| Compound | Symmetry | System | Method | Remark | Magnetic moment [μB per atom] | lab value |
|---|---|---|---|---|---|---|
| BeVCrO4 | P21/c | - | PBE+U | - | 0.0 | - |
| LaMn2Ge2 | I4/mmm | -1.5% biaxial strain in the (001) plane | DFT-LDA | - | 0.7 | unstrained LaMn2Ge2 (ThCr2Si2 type, I4/mmm): saturation moment per atom 0.6 μB (powder, 4.2 K, at 20 kOe, Faraday method) |
| MnFePt2 | Pmmm, No. 47 | - | DFT (PBEsol) | - | 0.0 | - |
| Cu2Sb-type dimanganese antimonide | - | - | DFT (PBE) | - | 0.0 | saturation moment per atom 0.627 μB (0 K, absolute saturation) |
| Cs2FeGaS4 | C2, No. 5 | biaxial ε_∥ = +1.5%, (001) plane | DFT-LDA | - | 0.0 | - |
| FePtNi2 | P2/m, No. 10 | - | LAK | - | 1.3 | - |
| FeCo2Ni | P4/mmm, No. 123 | - | optB88-vdW | - | 1.6 | - |
| CrMnP2O8 | P21/m | - | r2SCAN meta-GGA | - | 0.6 | - |
| SrFe2ZrO6 | Imm2, No. 44 | - | DFT (PBE) | - | 0.6 | - |
| Ce2RuInO6 | P4/mmm | - | DFT (PBEsol) | doubtful | 0.1 | - |
| molybdenum trichloride | - | sheet, both in-plane lattice constants changed by +3.6% | rSCAN | - | 0.2 | - |
| MnCoRh6 | P4/mmm, No. 123 | lattice parameters set to MnCoPt6 values | r2SCAN meta-GGA | - | 1.1 | - |
| Mn2PCl | P3m1, No. 156 | spin-polarized, FM | DFT-LDA | - | 1.5 | - |
| Sr2ZrMnO6 | P4/mmm, No. 123 | - | PW91 | not the ground state | 0.3 | - |
| MnCoPtNi | Pmmm, No. 47 | - | DFT-LDA | - | 1.0 | - |
| ZnMn3O7 | R-3, No. 148 | (0001)-plane biaxial strain: +2%, cell clamped out of plane | DFT (PBEsol) | - | 0.8 | - |